DFT results

MoSi2(s) formation via Mo(C6H6)2(g) + 4 Si2Cl6(g) → MoSi2(s) + 2 C6H6(g) + 6 SiCl4(g) by RPBE//rev-vdW-DF2 (remark: this method missed its lab check, putting depositions too far uphill) -> reaction energy (electronic) -3.71 eV, Gibbs reaction energy at 200 °C, all gases at 1 bar each -5.50 eV, Gibbs reaction energy at 300 °C, all gases at 1 bar each -5.84 eV, Gibbs reaction energy at 400 °C, all gases at 1 bar each -6.17 eV
reaction MoH2Cp2(g) + 7 CH3OH(g) → Mo(s) + 7 CO(g) + 10 CH4(g) by r2SCAN+rVV10//rev-vdW-DF2 (remark: this method missed its lab check, putting depositions too far uphill) -> reaction energy (electronic) -0.63 eV, Gibbs reaction energy at 200 °C, all gases at 1 bar each -7.49 eV, Gibbs reaction energy at 300 °C, all gases at 1 bar each -8.74 eV, Gibbs reaction energy at 400 °C, all gases at 1 bar each -9.98 eV
reaction Ir(CH2CHCHCH2)Cp(g) → Ir(s) + 25/4 C(s) + 11/4 CH4(g) by rev-vdW-DF2 (remark: this method missed its lab check, putting depositions too far uphill) -> reaction energy (electronic) -5.25 eV, Gibbs reaction energy at 200 °C, all gases at 1 bar each -6.23 eV, Gibbs reaction energy at 300 °C, all gases at 1 bar each -6.42 eV, Gibbs reaction energy at 400 °C, all gases at 1 bar each -6.59 eV
the reaction 5 CoSi(s) + Co(acac)2(g) → 3 Co2Si(s) + 2 SiO2(s) + 13/2 C(s) + 7/2 CH4(g), acac: acetylacetonate by RPBE//rev-vdW-DF2 (remark: this method missed its lab check, putting depositions too far uphill) -> reaction energy (electronic) -9.00 eV, Gibbs reaction energy at 200 °C, all gases at 1 bar each -10.19 eV, Gibbs reaction energy at 300 °C, all gases at 1 bar each -10.39 eV, Gibbs reaction energy at 400 °C, all gases at 1 bar each -10.59 eV
reaction Ru(dmbd)(CO)3(g) + 2 CH3CH(CH3)OH(g) → Ru(s) + 2 CH3C(CH3)O(g) + 2 CH3CCH(g) + 3 HCHO(g), dmbd: 2,3-dimethylbutadiene by r2SCAN+rVV10//rev-vdW-DF2 (remark: this method missed its lab check, putting depositions too far uphill) -> reaction energy (electronic) 7.51 eV, Gibbs reaction energy at 200 °C, all gases at 1 bar each 3.76 eV, Gibbs reaction energy at 300 °C, all gases at 1 bar each 3.09 eV, Gibbs reaction energy at 400 °C, all gases at 1 bar each 2.42 eV
net reaction IrF6(gas) + 3 HCOOH(gas) → Ir(solid) + 3 CO2(gas) + 6 HF(gas) by r2SCAN+rVV10//rev-vdW-DF2 (remark: this method missed its lab check, putting depositions too far uphill) -> reaction energy (electronic) -5.69 eV, Gibbs reaction energy at 200 °C, all gases at 1 bar each -9.04 eV, Gibbs reaction energy at 300 °C, all gases at 1 bar each -9.69 eV, Gibbs reaction energy at 400 °C, all gases at 1 bar each -10.35 eV
TiSi2(s) formation via Ti(C6H6)2(g) + 2 SiH4(g) → TiSi2(s) + 2 C6H6(g) + 4 H2(g) by optB88-vdW//rev-vdW-DF2 (remark: this method missed its lab check, putting depositions too far uphill) -> reaction energy (electronic) -1.65 eV, Gibbs reaction energy at 200 °C, all gases at 1 bar each -3.32 eV, Gibbs reaction energy at 300 °C, all gases at 1 bar each -3.65 eV, Gibbs reaction energy at 400 °C, all gases at 1 bar each -3.99 eV
reaction Ni(iPr-amd)2(g) + 2 SiH2I2(g) → NiSi2(s) + 2 CH3CH(CH3)NCCH2(g) + 2 CH3CN(g) + C2H2(g) + 4 H2(g) + 4 HI(g), iPr-amd: N,N'-diisopropylacetamidinate by RPBE//rev-vdW-DF2 (remark: this method missed its lab check, putting depositions too far uphill) -> reaction energy (electronic) 8.03 eV, Gibbs reaction energy at 200 °C, all gases at 1 bar each -0.46 eV, Gibbs reaction energy at 300 °C, all gases at 1 bar each -1.92 eV, Gibbs reaction energy at 400 °C, all gases at 1 bar each -3.39 eV
reaction Ir(acac)(CO)2(g) + 2 AlI3(g) → IrAl(s) + Al(acac)I2(g) + 2 CO(g) + 2 I2(g), acac: acetylacetonate by RPBE//rev-vdW-DF2 (remark: this method missed its lab check, putting depositions too far uphill) -> reaction energy (electronic) 1.24 eV, Gibbs reaction energy at 200 °C, all gases at 1 bar each 0.03 eV, Gibbs reaction energy at 300 °C, all gases at 1 bar each -0.20 eV, Gibbs reaction energy at 400 °C, all gases at 1 bar each -0.43 eV
reaction Co(iPr-amd)2(g) + 2 SiH3N(CH3)2(g) → CoSi2(s) + 2 HN(CH3)2(g) + 2 CH3CCH(g) + 4 CH3CN(g) + C2H4(g) + 7 H2(g), iPr-amd: N,N'-diisopropylacetamidinate by rev-vdW-DF2 (remark: this method missed its lab check, putting depositions too far uphill) -> reaction energy (electronic) 9.13 eV, Gibbs reaction energy at 200 °C, all gases at 1 bar each -1.56 eV, Gibbs reaction energy at 300 °C, all gases at 1 bar each -3.45 eV, Gibbs reaction energy at 400 °C, all gases at 1 bar each -5.33 eV
reaction 2 Ru(s) + Si2H6(g) → 2 RuSi(s) + 3 H2(g) by RPBE//rev-vdW-DF2 (remark: not checked against measurements) -> reaction energy (electronic) -2.54 eV, Gibbs reaction energy at 200 °C, all gases at 1 bar each -3.54 eV, Gibbs reaction energy at 300 °C, all gases at 1 bar each -3.72 eV, Gibbs reaction energy at 400 °C, all gases at 1 bar each -3.91 eV
reaction 1/2 RuSi(s) + SiH3N(CH3)2(g) → 1/4 Ru2Si3(s) + 1/4 Si3N4(s) + 1/2 H2(g) + 2 CH4(g) by r2SCAN+rVV10//rev-vdW-DF2 (remark: not checked against measurements) -> reaction energy (electronic) -3.50 eV, Gibbs reaction energy at 200 °C, all gases at 1 bar each -4.17 eV, Gibbs reaction energy at 300 °C, all gases at 1 bar each -4.30 eV, Gibbs reaction energy at 400 °C, all gases at 1 bar each -4.44 eV
reaction 3 Ir(Me-amd)(CO)2(g) + 10 SiH2I2(g) → Ir3Si5(s) + 5 SiI4(g) + 3 CH3CHNCH3(g) + 3 CH2NH(g) + 6 CO(g) + 17/2 H2(g), Me-amd: N,N'-dimethylacetamidinate by optB88-vdW//rev-vdW-DF2 (remark: this method missed its lab check, putting depositions too far uphill) -> reaction energy (electronic) 1.64 eV, Gibbs reaction energy at 200 °C, all gases at 1 bar each -5.81 eV, Gibbs reaction energy at 300 °C, all gases at 1 bar each -7.20 eV, Gibbs reaction energy at 400 °C, all gases at 1 bar each -8.60 eV
reaction 3 Rh(acac)(CO)2(g) + 4 SiH3CH3(g) → Rh3Si4(s) + 3 CH3CCH(g) + 3 CH2CO(g) + 9 CO(g) + 12 H2(g) + CH3(g), acac: acetylacetonate by r2SCAN+rVV10//rev-vdW-DF2 (remark: this method missed its lab check, putting depositions too far uphill) -> reaction energy (electronic) 18.92 eV, Gibbs reaction energy at 200 °C, all gases at 1 bar each 2.70 eV, Gibbs reaction energy at 300 °C, all gases at 1 bar each -0.15 eV, Gibbs reaction energy at 400 °C, all gases at 1 bar each -3.01 eV
reaction 2 Ru(dmbd)(CO)3(g) + 3 SiCl4(g) + 4 H2(g) → Ru2Si3(s) + 4 CH3CCH(g) + 6 CO(g) + 12 HCl(g), dmbd: 2,3-dimethylbutadiene by rev-vdW-DF2 (remark: this method missed its lab check, putting depositions too far uphill) -> reaction energy (electronic) 19.31 eV, Gibbs reaction energy at 200 °C, all gases at 1 bar each 8.63 eV, Gibbs reaction energy at 300 °C, all gases at 1 bar each 6.62 eV, Gibbs reaction energy at 400 °C, all gases at 1 bar each 4.63 eV
reaction Ta(N(CH3)2)5(g) + 2 SiH4(g) → TaSi2(s) + 5 CH3NCH2(g) + 13/2 H2(g) by r2SCAN+rVV10//rev-vdW-DF2 (remark: this method missed its lab check, putting depositions too far uphill) -> reaction energy (electronic) 6.00 eV, Gibbs reaction energy at 200 °C, all gases at 1 bar each -0.68 eV, Gibbs reaction energy at 300 °C, all gases at 1 bar each -1.86 eV, Gibbs reaction energy at 400 °C, all gases at 1 bar each -3.06 eV